HSEsol predicts that AlSb has a static dielectric constant of 11. In the lab, it shows a static permittivity of 11 (300 K). revPBE+D3 predicts that AlN has a static dielectric constant of 8. Measurements on it find a static permittivity of 8.8 (wurtzite).